We ran r²SCAN on ZrWTi2C4 in I-4m2, No. 119 and found that its volume is 11 Å³ per atom.

We ran SCAN on AlBNAs in R3m, No. 160 and found that its hole mass (harmonic mean over directions) is 0.303 m_e.

When SrFI in P4/nmm, No. 129 is calculated with vdW-DF-C09, the volume is 25 Å³ per atom.

When CuAu-ordered Ga0.5Al0.5As in P-4m2, No. 115 is calculated with GW (G₀W₀@PBE), the calculated band gap is 1.8 eV.

When hexagonal close-packed lutetium (pressurized to 8 GPa) is calculated with GGA-PBEsol (remark: without LO-TO splitting), the highest zone-center phonon is 147 cm⁻¹.

We ran GW (G₀W₀@PBE) on half-Heusler hafnium nickel tin and found that its calculated band gap is 1.0 eV. Experimentally, it has a band gap of 0.22 eV (half-Heusler, approximate, undoped).

We ran GGA-PBE on B3N2P in I-4m2, No. 119 and found that its shear modulus (Hill average) is 248.2 GPa, its Young's modulus (Hill average) is 565.7 GPa, its elastic constant C11 is 588.5 GPa, its elastic constant C12 is 50.27 GPa and its elastic constant C13 is 130.5 GPa.

We ran r²SCAN+rVV10 on Ru2Ir in P-3m1, No. 164 and found that its density of states within about 0.2 eV of the Fermi level is 0.873 states/eV per atom and its mean Fermi velocity is 6.132 10⁵ m/s.